Crystal  Space group  Functional  Net moment [μB per atom]
Na2Ti2Sb2O  I4/mmm  HSE  0.28